First-principles data

CoNi4Al5 intermetallic [C2/m, #12] / r²SCAN+rVV10 / formation energy per atom -0.63 eV per atom